DFT results

rhombohedral C$_{4}$GeSi$_{3}$Zr$_{2}$ (R3m), 6 GPa by PBEsol → density of states within about 0.2 eV of the Fermi energy 0.343 states/eV per atom
WMoRu2 (Pmmm) by WC → density of states within about 0.2 eV of the Fermi energy 1.050 states/eV per atom, mean Fermi velocity ⟨v$_{F}$⟩ 4.822 10⁵ m/s
cubic intermetallic TiTaMo$_{2}$ (F$\bar{4}$3m) by vdW-DF3-opt2 → density of states within about 0.2 eV of the Fermi energy 1.086 states/eV per atom, mean Fermi velocity ⟨v$_{F}$⟩ 5.227 10⁵ m/s
VFeCoZn (F-43m) by r2SCAN-L → density of states within about 0.2 eV of the Fermi energy 0.292 states/eV per atom, mean Fermi velocity ⟨v$_{F}$⟩ 1.708 10⁵ m/s
tetragonal calcium chromium manganese phosphide (CaCrMnP$_{2}$) (I$\bar{4}$m2), biaxially strained by +1.5% in the (100) plane by BLYP → density of states within about 0.2 eV of the Fermi energy 0.585 states/eV per atom, spin polarization near E$_{F}$ -6.90 %, largest local magnetic moment (spin contribution) 1.663 Bohr magnetons
CdNiOS (P4/nmm) by r2SCAN → density of states within about 0.2 eV of the Fermi energy 0.476 states/eV per atom, shear modulus (VRH average) 28.81 GPa, modulus of elasticity (Hill average) 76.92 GPa, single-crystal elastic constant C11 246.0 GPa, single-crystal elastic constant C12 107.1 GPa, single-crystal elastic constant C13 46.58 GPa
tetragonal intermetallic NiCuZnAl (P4mm) by LDA → density of states within about 0.2 eV of the Fermi energy 0.336 states/eV per atom, mean Fermi velocity ⟨v$_{F}$⟩ 8.173 10⁵ m/s
cubic intermetallic Ni$_{2}$In (Fd$\bar{3}$m) by PBEsol → density of states within about 0.2 eV of the Fermi energy 1.296 states/eV per atom, shear modulus (VRH average) 36.06 GPa, modulus of elasticity (Hill average) 100.5 GPa, single-crystal elastic constant C11 200.9 GPa, single-crystal elastic constant C12 137.6 GPa, single-crystal elastic constant C44 39.32 GPa
Ti4MoIr3 (I4/mmm) by r2SCAN → density of states within about 0.2 eV of the Fermi energy 0.508 states/eV per atom
BaCu2Ga (R-3m) by r2SCAN → density of states within about 0.2 eV of the Fermi energy 0.475 states/eV per atom, mean Fermi velocity ⟨v$_{F}$⟩ 6.042 10⁵ m/s, free-carrier plasma energy averaged over all directions 5.207 eV, Drude ħω_p (ab-plane component) 6.184 eV, c-axis unscreened plasma energy 2.203 eV, directionally averaged resistivity–mean free path product 14.52 10⁻¹⁶ Ω m²
rhombohedral calcium rhodium arsenide (Ca$_{2}$Rh$_{3}$As) (R$\bar{3}$m), +1% biaxial strain parallel to (0001), zero out-of-plane strain by mBEEF → density of states within about 0.2 eV of the Fermi energy 0.487 states/eV per atom, E(ε) − E(0) 2.364 meV atom⁻¹, average in-plane stress (tensile positive) 2.641 GPa
WHfSi2 (P21/m) by optPBE-vdW → density of states within about 0.2 eV of the Fermi energy 0.327 states/eV per atom
tetragonal intermetallic NbCu$_{2}$Al$_{3}$ (P4/mmm) by TM → density of states within about 0.2 eV of the Fermi energy 0.373 states/eV per atom
SrCu2O3 (Cmmm) by WC → density of states within about 0.2 eV of the Fermi energy 0.311 states/eV per atom
TaTiWMo (P4mm) by r2SCAN+SOC → density of states within about 0.2 eV of the Fermi energy 1.222 states/eV per atom, mean Fermi velocity ⟨v$_{F}$⟩ 4.473 10⁵ m/s
trigonal intermetallic Nb$_{2}$Ru (P$\bar{3}$m1) by optB88-vdW → density of states within about 0.2 eV of the Fermi energy 0.528 states/eV per atom
Ta4NbCN4 (P3m1) by LDA (VWN) → density of states within about 0.2 eV of the Fermi energy 0.312 states/eV per atom
TaV2Ga (P4/mmm) by r2SCAN → density of states within about 0.2 eV of the Fermi energy 0.729 states/eV per atom, mean Fermi velocity ⟨v$_{F}$⟩ 2.637 10⁵ m/s, free-carrier plasma energy averaged over all directions 3.354 eV, Drude ħω_p (ab-plane component) 3.291 eV, c-axis unscreened plasma energy 3.478 eV, directionally averaged resistivity–mean free path product 14.56 10⁻¹⁶ Ω m²
ω-niobium (P6/mmm) by PBEsol → density of states within about 0.2 eV of the Fermi energy 0.925 states/eV per atom, mean Fermi velocity ⟨v$_{F}$⟩ 4.519 10⁵ m/s
rhombohedral AsCuGeP (R3m) by r2SCAN → density of states within about 0.2 eV of the Fermi energy 0.316 states/eV per atom, mean Fermi velocity ⟨v$_{F}$⟩ 5.912 10⁵ m/s, free-carrier plasma energy averaged over all directions 3.966 eV, Drude ħω_p (ab-plane component) 4.447 eV, c-axis unscreened plasma energy 2.764 eV, directionally averaged resistivity–mean free path product 20.12 10⁻¹⁶ Ω m²
Zr3Cu (P4/mmm) by HSE06 → density of states within about 0.2 eV of the Fermi energy 0.531 states/eV per atom
Ga4N3As (P3m1), +3% uniaxial strain along [1-100], other dimensions held by MVS → density of states within about 0.2 eV of the Fermi energy 0.054 states/eV per atom
GeSn (Pmma) by MS0 → density of states within about 0.2 eV of the Fermi energy 0.073 states/eV per atom
tetragonal intermetallic HfZr$_{2}$Pd (P4/mmm) by PBEsol → density of states within about 0.2 eV of the Fermi energy 0.839 states/eV per atom, shear modulus (VRH average) 50.21 GPa, modulus of elasticity (Hill average) 133.1 GPa, single-crystal elastic constant C11 202.7 GPa, single-crystal elastic constant C12 79.05 GPa, single-crystal elastic constant C13 111.3 GPa
Ti5AlC2 (P-6m2) by HSE12s → density of states within about 0.2 eV of the Fermi energy 0.279 states/eV per atom
tetragonal intermetallic AgAu$_{5}$Cd$_{2}$ (I4/mmm), keeping the AgAu$_{5}$In$_{2}$ lattice by PBEsol → density of states within about 0.2 eV of the Fermi energy 0.306 states/eV per atom
TaS2F (Imma) by rev-vdW-DF2 → density of states within about 0.2 eV of the Fermi energy 0.178 states/eV per atom
ZrCuIn (F-43m), on the lattice of ZrAuIn by HSEsol → density of states within about 0.2 eV of the Fermi energy 0.150 states/eV per atom
B2 MnPd (Pm-3m), -1% biaxial strain in the (110) plane by r2SCAN (remark: not the ground state) → density of states within about 0.2 eV of the Fermi energy 0.490 states/eV per atom, spin polarization near E$_{F}$ -44.34 %, largest local magnetic moment (spin contribution) 4.223 Bohr magnetons, E(ε) − E(0) 0.841 meV atom⁻¹, average in-plane stress (tensile positive) -1.635 GPa; vs observed: unstrained MnPd (CuAuI type, P4/mmm): ordered moment = 4.4 μB (for Mn, 298 K, neutron diffraction)
monoclinic magnesium cadmium mercury telluride (MgCd$_{2}$HgTe$_{4}$) (P2/m) by vdW-DF3-opt1 → density of states within about 0.2 eV of the Fermi energy 0.415 states/eV per atom
tetragonal ordered Sr$_{0.5}$Ca$_{1.5}$Li (P4mm) by PBEsol → density of states within about 0.2 eV of the Fermi energy 1.037 states/eV per atom, shear modulus (VRH average) 8.76 GPa, modulus of elasticity (Hill average) 22.24 GPa, single-crystal elastic constant C11 26.91 GPa, single-crystal elastic constant C12 7.33 GPa, single-crystal elastic constant C13 13.82 GPa
monoclinic intermetallic TiNbMo$_{2}$ (Pm) by vdW-DF-cx → density of states within about 0.2 eV of the Fermi energy 1.048 states/eV per atom, mean Fermi velocity ⟨v$_{F}$⟩ 3.981 10⁵ m/s